Simulation summary

When LiAg₂Al (Fm3̄m, #225) is calculated with LAK (remark: not checked against measurements), the ρ₀λ product (constant mean free path approximation) is 8.74 ×10⁻¹⁶ Ω m².
We ran HSE06 on Y₂Ir₃Si₅ (Ibam, #72) (r2SCAN structure, axes c < a < b) and found that its product of bulk resistivity and electron mean free path for current along a, with constant mean free path is 36.0 ×10⁻¹⁶ Ω m², its ρ₀λ product along b (constant mean free path approximation) is 29.5 ×10⁻¹⁶ Ω m², its ρ₀λ product along c (constant mean free path approximation) is 23.9 ×10⁻¹⁶ Ω m² and its resistivity × mean free path (constant MFP, based on direction-averaged conductivity) is 29.0 ×10⁻¹⁶ Ω m².
We ran PBEsol on Pd₁₅P₂ (R3̄, #148) (r2SCAN structure) and found that its product of bulk resistivity and electron mean free path for current along a, with constant mean free path is 21.3 ×10⁻¹⁶ Ω m², its ρ₀λ product along c (constant mean free path approximation) is 22.3 ×10⁻¹⁶ Ω m² and its resistivity × mean free path (constant MFP, based on direction-averaged conductivity) is 21.6 ×10⁻¹⁶ Ω m².
When orthorhombic CuSe (r2SCAN structure, axes a < b < c) is calculated with PBEsol, the product of bulk resistivity and electron mean free path for current along a, with constant mean free path is 16.3 ×10⁻¹⁶ Ω m², the ρ₀λ product along b (constant mean free path approximation) is 18.7 ×10⁻¹⁶ Ω m², the ρ₀λ product along c (constant mean free path approximation) is 118 ×10⁻¹⁶ Ω m² and the resistivity × mean free path (constant MFP, based on direction-averaged conductivity) is 24.3 ×10⁻¹⁶ Ω m².